Simulation summary

| formula | space group | case | theory | n-type Seebeck coefficient S (CRTA, n = 10²⁰ cm⁻³, T = 300 K) [uV/K] | constant-relaxation-time thermoelectric power for 10²⁰ holes/cm³ at 300 K [uV/K] |
|---|---|---|---|---|---|
| intermetallic Cs<sub>2</sub>ZnSn | Cmcm | temperature: 300, doping: 20 | a constant relaxation time in r2SCAN with spin-orbit coupling | -164 | 231 |
| CdGa<sub>6</sub>GeAs<sub>8</sub> | F-43m | temperature: 300, doping: 20 | a constant relaxation time in r2SCAN with spin-orbit coupling | -46 | 66 |
| CsKAg<sub>4</sub>Te<sub>2</sub>Se | C2/m | temperature: 300, doping: 20 | a constant relaxation time in r2SCAN with spin-orbit coupling | -65 | 91 |